DFT results

Crystal & Symmetry & Case & experimental value & Functional & Remark & me* [m_0] \\
\hline
LiAgC2 & P-6m2 & - & - & HSE12 & - & 0.35 \\
Rb2K2Zn2SiGe & Cm & ordered, space group Cm, 67% unlike pairs & - & HLE16 & - & 0.89 \\
CsTaAs2O8 & C2/m & +0.5% biaxial strain in the (010) plane & - & r2SCAN & - & 1.02 \\
Sr3Mg3SeTeS4 & C2 & - & - & BEEF-vdW & doubtful & 0.49 \\
fcc Ar & - & (111) biaxial strain, ε = +0.8% & unstrained Ar (solid, Fm-3m): electron mass 0.5 m_e (from Wannier series of Xe impurity, impurity exciton spectra) & rVV10 & - & 0.54 \\
Ag2Ge4O9 & Pca2_1 & - & - & vdW-DF-cx & - & 0.28 \\
Cd6TiO8 & Fm-3m & - & - & MGGAC & - & 0.24 \\
YCuS2 & C2/m & with the lattice vectors of YCuSe2 & - & HSE12s & doubtful & 0.91 \\
SnSi5N8 & F-43m & - & - & GFN1-xTB (tight binding) & - & 0.42 \\
Mg2Ta2O7 & C2/m & -1% uniaxial strain along [100] & - & PBEsol & - & 1.73 \\
Mg2Al2Se5 & P-3m1 & - & - & HSE06+D3 & - & 0.20 \\
Zr3Pt2NiGe3 & P3m1 & (11-20) biaxial strain, ε = +1% & - & HSE06 & doubtful & 0.91 \\